Simulation summary

Formula & Space group & System & Method & Remark & Result \\
\hline
rhombohedral BiCsSe$_2$ & R3m, #160 & - & B3PW91 & - & computed bandgap 2.02 eV \\
monoclinic Na$_2$Se$_5$ & C2/m, #12 & - & PBEsol & doubtful: the gap is so narrow that the bands may be crossed or inverted & computed direct band gap 0.490 eV \\
CaSiP2O8 & C2/c & - & HSE06 & - & computed bandgap 7.69 eV \\
α-nitrogen (N) & - & under +1.5% shear between [001] and [110] & rev-vdW-DF2 & - & effective mass of electrons 1.79 m₀ \\